First-principles data

crystal & symmetry & functional & result \\
\hline
rhombohedral ScTaV$_2$O$_6$ & R3, rhombohedral & r²SCAN+U & electron DOS effective mass 6.0 m_e; conduction band effective density of states N$_c$ at room temperature 3.7e+20 cm⁻³; spacing of the two lowest conduction bands in the spin channel of the CBM 0.22 eV; energy distance to the bottom of the conduction band of opposite spin 0.15 eV; hole effective mass m$_p$* 5.4 m_e; m*$_{DOS}$,h 5.3 m_e \\
trigonal RbPbCrCl$_6$ & P312, trigonal & r²SCAN+U+rVV10 & electron DOS effective mass 11 m_e; conduction band effective density of states N$_c$ at room temperature 8.8e+20 cm⁻³; spacing of the two lowest conduction bands in the spin channel of the CBM 0.01 eV; hole effective mass m$_p$* 36 m_e; m*$_{DOS}$,h 18 m_e; effective valence band density of states (300 K) 2e+21 cm⁻³ \\
Sr16Mn8O29 & P1 & r²SCAN+U & electron DOS effective mass 4.2 m_e; conduction band effective density of states N$_c$ at room temperature 2.1e+20 cm⁻³; spacing of the two lowest conduction bands in the spin channel of the CBM 0.68 eV; energy distance to the bottom of the conduction band of opposite spin 0.03 eV; hole effective mass m$_p$* 20 m_e; m*$_{DOS}$,h 12 m_e \\
monoclinic SrYAuSe$_3$ & P2$_1$/m, monoclinic & r²SCAN+rVV10 & electron DOS effective mass 0.35 m_e; conduction band effective density of states N$_c$ at room temperature 5.1e+18 cm⁻³; ΔE to next CB 0.60 eV; hole effective mass m$_p$* 0.61 m_e; m*$_{DOS}$,h 1.2 m_e; effective valence band density of states (300 K) 3.4e+19 cm⁻³ \\
trigonal BaSnRuO$_6$ & P$\bar{3}$1c, trigonal & DFT (r2SCAN) & electron DOS effective mass 6.5 m_e; conduction band effective density of states N$_c$ at room temperature 4.2e+20 cm⁻³; spacing of the two lowest conduction bands in the spin channel of the CBM 0.00 eV; hole effective mass m$_p$* 12 m_e; m*$_{DOS}$,h 8.6 m_e; effective valence band density of states (300 K) 6.4e+20 cm⁻³ \\
rhombohedral KYTe$_2$ & R$\bar{3}$m, rhombohedral & r²SCAN+rVV10 & electron DOS effective mass 1.4 m_e; conduction band effective density of states N$_c$ at room temperature 4.1e+19 cm⁻³; ΔE to next CB 1.85 eV; hole effective mass m$_p$* 0.53 m_e; m*$_{DOS}$,h 1.0 m_e; effective valence band density of states (300 K) 2.7e+19 cm⁻³ \\
monoclinic AgScP$_2$O$_7$ & P2$_1$/c, monoclinic & DFT (r2SCAN) & electron DOS effective mass 0.64 m_e; conduction band effective density of states N$_c$ at room temperature 1.3e+19 cm⁻³; ΔE to next CB 0.63 eV; hole effective mass m$_p$* 28 m_e; m*$_{DOS}$,h 22 m_e; effective valence band density of states (300 K) 2.5e+21 cm⁻³ \\
MgZn(SO4)2 & P21/c & DFT (r2SCAN) & electron DOS effective mass 0.56 m_e; conduction band effective density of states N$_c$ at room temperature 1e+19 cm⁻³; ΔE to next CB 1.76 eV; hole effective mass m$_p$* 3.7 m_e; m*$_{DOS}$,h 8.1 m_e; effective valence band density of states (300 K) 5.8e+20 cm⁻³ \\
shannonite (dilead oxide carbonate) & - & DFT (r2SCAN) & electron DOS effective mass 4.0 m_e; conduction band effective density of states N$_c$ at room temperature 2e+20 cm⁻³; ΔE to next CB 0.00 eV; hole effective mass m$_p$* 3.9 m_e; m*$_{DOS}$,h 3.6 m_e; effective valence band density of states (300 K) 1.7e+20 cm⁻³ \\
TiPtSi & F-43m & DFT (r2SCAN) & electron DOS effective mass 1.3 m_e; conduction band effective density of states N$_c$ at room temperature 3.7e+19 cm⁻³; ΔE to next CB 0.31 eV; hole effective mass m$_p$* 1.2 m_e; m*$_{DOS}$,h 5.7 m_e; effective valence band density of states (300 K) 3.4e+20 cm⁻³ \\
rhombohedral Tl$_2$InCrCl$_6$ & R$\bar{3}$, rhombohedral & r²SCAN+U+rVV10 & electron DOS effective mass 5.6 m_e; conduction band effective density of states N$_c$ at room temperature 3.3e+20 cm⁻³; spacing of the two lowest conduction bands in the spin channel of the CBM 0.05 eV; hole effective mass m$_p$* 1.2 m_e; m*$_{DOS}$,h 2.3 m_e; effective valence band density of states (300 K) 8.6e+19 cm⁻³ \\
monoclinic C$_7$H$_5$ClO$_3$ & P2$_1$/c, monoclinic & r²SCAN+rVV10 & electron DOS effective mass 4.5 m_e; conduction band effective density of states N$_c$ at room temperature 2.4e+20 cm⁻³; ΔE to next CB 0.00 eV; hole effective mass m$_p$* 3.1 m_e; m*$_{DOS}$,h 8.3 m_e; effective valence band density of states (300 K) 6e+20 cm⁻³ \\
BiMoO4Br & C2/m & DFT (r2SCAN) & electron DOS effective mass 2.3 m_e; conduction band effective density of states N$_c$ at room temperature 8.7e+19 cm⁻³; ΔE to next CB 0.36 eV; hole effective mass m$_p$* 1.8 m_e; m*$_{DOS}$,h 8.0 m_e; effective valence band density of states (300 K) 5.7e+20 cm⁻³ \\
monoclinic Cu$_3$SnP$_7$ & P2$_1$/m, monoclinic & DFT (r2SCAN) & electron DOS effective mass 0.45 m_e; conduction band effective density of states N$_c$ at room temperature 7.6e+18 cm⁻³; ΔE to next CB 0.30 eV; hole effective mass m$_p$* 0.57 m_e; m*$_{DOS}$,h 1.0 m_e; effective valence band density of states (300 K) 2.5e+19 cm⁻³ \\
triclinic CsLi$_2$OsCl$_8$ & P$\bar{1}$, triclinic & r²SCAN+rVV10 & electron DOS effective mass 13 m_e; conduction band effective density of states N$_c$ at room temperature 1.1e+21 cm⁻³; spacing of the two lowest conduction bands in the spin channel of the CBM 0.10 eV; hole effective mass m$_p$* 14 m_e; m*$_{DOS}$,h 14 m_e; effective valence band density of states (300 K) 1.4e+21 cm⁻³ \\
monoclinic Sr2CeCu2S5 & C2/m & DFT (r2SCAN) & electron DOS effective mass 22 m_e; conduction band effective density of states N$_c$ at room temperature 2.6e+21 cm⁻³; ΔE to next CB 0.01 eV; hole effective mass m$_p$* 1.6 m_e; m*$_{DOS}$,h 2.5 m_e; effective valence band density of states (300 K) 1e+20 cm⁻³ \\
TiAt2 & P-3m1 & r²SCAN+rVV10 & electron DOS effective mass 3.0 m_e; conduction band effective density of states N$_c$ at room temperature 1.3e+20 cm⁻³; spacing of the two lowest conduction bands in the spin channel of the CBM 0.60 eV; hole effective mass m$_p$* 3.7 m_e; m*$_{DOS}$,h 7.6 m_e; effective valence band density of states (300 K) 5.2e+20 cm⁻³ \\
monoclinic K$_4$Cu$_4$OCl$_{10}$ & C2/c, monoclinic & DFT (r2SCAN) & electron DOS effective mass 11 m_e; conduction band effective density of states N$_c$ at room temperature 9.2e+20 cm⁻³; spacing of the two lowest conduction bands in the spin channel of the CBM 0.00 eV; hole effective mass m$_p$* 20 m_e; m*$_{DOS}$,h 11 m_e; effective valence band density of states (300 K) 9.7e+20 cm⁻³ \\
orthorhombic Na$_3$Ca$_2$NbO$_6$ & Fddd, orthorhombic & DFT (r2SCAN) & electron DOS effective mass 1.8 m_e; conduction band effective density of states N$_c$ at room temperature 6.1e+19 cm⁻³; ΔE to next CB 0.13 eV; hole effective mass m$_p$* 4.3 m_e; m*$_{DOS}$,h 7.6 m_e; effective valence band density of states (300 K) 5.2e+20 cm⁻³ \\
NaVOF4 & P21/c & DFT (r2SCAN) & electron DOS effective mass 45 m_e; conduction band effective density of states N$_c$ at room temperature 7.5e+21 cm⁻³; ΔE to next CB 0.00 eV; hole effective mass m$_p$* 9.9 m_e; m*$_{DOS}$,h 8.9 m_e; effective valence band density of states (300 K) 6.6e+20 cm⁻³ \\
monoclinic Tl$_3$Mn$_2$PaS$_6$ & C2/m, monoclinic & DFT (r2SCAN) & electron DOS effective mass 1.8 m_e; conduction band effective density of states N$_c$ at room temperature 6.3e+19 cm⁻³; spacing of the two lowest conduction bands in the spin channel of the CBM 0.13 eV; hole effective mass m$_p$* 1.6 m_e; m*$_{DOS}$,h 3.5 m_e; effective valence band density of states (300 K) 1.6e+20 cm⁻³ \\
trigonal CdIrTeO$_6$ & P$\bar{3}$1c, trigonal & DFT (r2SCAN) & electron DOS effective mass 2.4 m_e; conduction band effective density of states N$_c$ at room temperature 9.1e+19 cm⁻³; spacing of the two lowest conduction bands in the spin channel of the CBM 0.00 eV; energy distance to the bottom of the conduction band of opposite spin 1.04 eV; hole effective mass m$_p$* 2.5 m_e; m*$_{DOS}$,h 5.7 m_e \\
monoclinic SrNi$_2$S$_4$ & P2$_1$/m, monoclinic & DFT (r2SCAN) & electron DOS effective mass 1.2 m_e; conduction band effective density of states N$_c$ at room temperature 3.5e+19 cm⁻³; ΔE to next CB 0.85 eV; hole effective mass m$_p$* 4.2 m_e; m*$_{DOS}$,h 4.9 m_e; effective valence band density of states (300 K) 2.7e+20 cm⁻³ \\
triclinic C$_{15}$H$_{18}$N$_2$O & P$\bar{1}$, triclinic & r²SCAN+rVV10 & electron DOS effective mass 4.0 m_e; conduction band effective density of states N$_c$ at room temperature 2e+20 cm⁻³; ΔE to next CB 0.06 eV; hole effective mass m$_p$* 12 m_e; m*$_{DOS}$,h 7.6 m_e; effective valence band density of states (300 K) 5.3e+20 cm⁻³ \\
orthorhombic RbTlAu$_2$Se$_2$ & Amm2, orthorhombic & r²SCAN+rVV10 & electron DOS effective mass 1.4 m_e; conduction band effective density of states N$_c$ at room temperature 4e+19 cm⁻³; ΔE to next CB 1.30 eV; hole effective mass m$_p$* 0.96 m_e; m*$_{DOS}$,h 2.2 m_e; effective valence band density of states (300 K) 8.2e+19 cm⁻³ \\
C13H14OS & P-1 & r²SCAN+rVV10 & electron DOS effective mass 2.4 m_e; conduction band effective density of states N$_c$ at room temperature 9.1e+19 cm⁻³; ΔE to next CB 0.33 eV; hole effective mass m$_p$* 13 m_e; m*$_{DOS}$,h 11 m_e; effective valence band density of states (300 K) 9.7e+20 cm⁻³ \\
rhombohedral Ca2AuN & R3m & DFT (r2SCAN) & electron DOS effective mass 0.71 m_e; conduction band effective density of states N$_c$ at room temperature 1.5e+19 cm⁻³; ΔE to next CB 2.04 eV; hole effective mass m$_p$* 3.5 m_e; m*$_{DOS}$,h 12 m_e; effective valence band density of states (300 K) 1.1e+21 cm⁻³ \\
monoclinic LiHf$_2$VF$_{11}$ & C2/m, monoclinic & r²SCAN+U & electron DOS effective mass 18 m_e; conduction band effective density of states N$_c$ at room temperature 1.9e+21 cm⁻³; spacing of the two lowest conduction bands in the spin channel of the CBM 0.01 eV; m*$_{DOS}$,h 27 m_e; effective valence band density of states (300 K) 3.6e+21 cm⁻³; spacing between the uppermost valence band and the next one of like spin 0.00 eV \\
orthorhombic iron sesquioxide & Pna2$_1$, orthorhombic & r²SCAN+U & electron DOS effective mass 7.4 m_e; conduction band effective density of states N$_c$ at room temperature 5e+20 cm⁻³; spacing of the two lowest conduction bands in the spin channel of the CBM 0.00 eV; energy distance to the bottom of the conduction band of opposite spin 0.12 eV; hole effective mass m$_p$* 4.2 m_e; m*$_{DOS}$,h 3.9 m_e \\
La2MnAlS6 & P21/c & DFT (r2SCAN) & electron DOS effective mass 6.0 m_e; conduction band effective density of states N$_c$ at room temperature 3.7e+20 cm⁻³; spacing of the two lowest conduction bands in the spin channel of the CBM 0.00 eV; hole effective mass m$_p$* 0.73 m_e; m*$_{DOS}$,h 0.77 m_e; effective valence band density of states (300 K) 1.7e+19 cm⁻³ \\
orthorhombic ZnNiFeO(PO$_4$)$_2$ & Pnma, orthorhombic & r²SCAN+U & electron DOS effective mass 5.7 m_e; conduction band effective density of states N$_c$ at room temperature 3.4e+20 cm⁻³; spacing of the two lowest conduction bands in the spin channel of the CBM 0.00 eV; hole effective mass m$_p$* 1.8 m_e; m*$_{DOS}$,h 5.0 m_e; effective valence band density of states (300 K) 2.8e+20 cm⁻³ \\
orthorhombic NaAgSe & Pnma, orthorhombic & DFT (r2SCAN) & electron DOS effective mass 0.11 m_e; conduction band effective density of states N$_c$ at room temperature 9.3e+17 cm⁻³; ΔE to next CB 1.47 eV; hole effective mass m$_p$* 0.55 m_e; m*$_{DOS}$,h 1.1 m_e; effective valence band density of states (300 K) 2.9e+19 cm⁻³ \\